According to vdW-DF-C09, a neutral Ti vacancy (V_Ti) (site 1 of 2) in C2GeInTi4 (P-6m2) (32-atom supercell, elemental reference states) (remark: doubtful: it includes the strain energy of another functional's geometry) has a formation enthalpy of 5.04 eV.